## Sn3P4(11-20) surface (R-3m), 4.1-Å-thick slab
r2SCAN+D3(BJ)-ATM results
work function: 4.72 eV

## LaAgCuGe2 (I-4m2), neutral vacant lanthanum site (Va_La), 25-atom simulation cell
r2SCAN+SOC results
density of states within about 0.4 eV of the Fermi level: 0.328 states/eV per atom

## Ga8PAs4Sb3 (Cm), neutral antimony antisite on the gallium site (Sb_Ga) (site 5 of 8), 32-atom simulation cell
LDA results
net spin moment of the cell: 0.000 μB
largest spin moment on one atom: 0.000 μB

## Cd5Zn3SSe7 (R3m), neutral vacant selenium site (Va_Se) (site 2 of 7), 48-atom simulation cell
HSE06 results
calculated widest gap near the Fermi level: 1.681 eV
calculated gap between filled and empty levels: 1.681 eV

## FePt12In3 (P4/mmm), neutral vacant platinum site (Va_Pt) (site 3 of 5), 32-atom host supercell, chemical potentials taken from the elemental phases
PBEsol results
formation energy: 1.34 eV

## Mg2Ga2S5 (P-3m1), neutral vacant gallium site (Va_Ga), 36-atom host supercell, chemical potentials taken from the elemental phases
rVV10 results
formation energy: 4.72 eV

## SrH4N2 (I41/amd), (110) surface, 5.8 Å film
rSCAN results
ionization energy: 4.39 eV

## CuZn2Al (I4/mmm), (100) surface, 3.8 Å film
v2-sregTM results
calculated band gap: 0.00 eV